First-principles data

tetragonal PtNiB2 (No. 119), at 4.5 gigapascals
functional: PET-MAD-S 1.6 (machine-learned potential)
remark: without LO-TO splitting
top zone-centre optical mode: 960 1/cm

orthorhombic ScMgB4 (No. 51), (2,2) superlattice
functional: PET-MAD-S 1.6 (machine-learned potential)
mean atomic volume: 9.7 A^3/atom

CsAuZnSe2 (Cmme)
functional: MACE-MPA-0 (machine-learned potential)
remark: without LO-TO splitting
top zone-centre optical mode: 216 1/cm

Rb2LaBiTeS3 (Pm)
functional: LDA
mean atomic volume: 30.5 A^3/atom

trigonal GaLi2O2F (No. 164)
functional: HSE06+BSE
lowest direct exciton binding energy: 0.771 eV
index of refraction at 589 nm (excitons included): 1.816

monoclinic NbBaP2O8 (No. 12), uniaxially strained by +2.25% along [100]
functional: MACE-MPA-0 (machine-learned potential)
frequency of the lowest Γ-point optical mode (negative values denote imaginary frequencies): 18.00 1/cm

orthorhombic TiGeO4 (No. 65)
functional: LDA
remark: doubtful: it includes the strain energy of another functional's geometry
E − E(I-4m2): -47.57 meV/atom

orthorhombic Ga3InP3As (No. 38), uniaxially strained by -0.5% along [001]
functional: MACE-MPA-0+D3(BJ) (machine-learned potential)
remark: without LO-TO splitting
top zone-centre optical mode: 362 1/cm

orthorhombic Sr2BaS3 (No. 71)
functional: PBEsol
remark: without LO-TO splitting
top zone-centre optical mode: 298 1/cm

Li2GeTe3 (Imm2)
functional: PBEsol
frequency of the lowest Γ-point optical mode (negative values denote imaginary frequencies): 14.09 1/cm

rhombohedral AlPdO2 (No. 166)
functional: BEEF-vdW
average DOS within approximately ±0.2 eV of the Fermi level: 0.137 states/eV per atom
Hill shear modulus: 92.32 GPa
polycrystalline Young's modulus (Hill): 235.9 GPa
elastic stiffness constant C11: 313.0 GPa
elastic stiffness constant C12: 95.96 GPa
elastic stiffness constant C13: 64.03 GPa

cubic AlGd3C (No. 221), -2.4% biaxial strain parallel to (001)
functional: HSEsol
remark: without LO-TO splitting
top zone-centre optical mode: 295 1/cm